DFT results

| Crystal | System | Theory | Remark | Result |
|---|---|---|---|---|
| amorphous gallium zinc oxide with an atomic Ga:Zn ratio of 5:1 | Zn atom (neighbours O at 1.89, 1.96, 2.00 and 2.08 Å; nearest metal Ga at 2.83 Å), defect-free, melt-quenched sample 8 | DFT-r2SCAN | not checked against measurements; a learned potential made the glass | initial-state Zn 1s binding energy relative to the average for zinc in the defect-free film 0.40 eV |
| clean Si(001)-2x1 with its in-plane lattice constant changed by −1.5% | neutral Te atom on Si's site, periodic surface cell, 2.29 nm² | HSE06-D3(BJ)//r2SCAN+rVV10 | r2SCAN+rVV10 missed its lab check; includes a rearrangement of the surface; its electronic state is in doubt; may include the trapping of the dopant's carrier | energy change on moving the atom from the ninth layer to the top layer -3.68 eV; layer-9-to-layer-3 segregation energy, beneath-dimer-row position, negative values favour segregation -1.14 eV; energy of the atom in the fourth layer under a dimer row relative to the ninth layer -1.24 eV |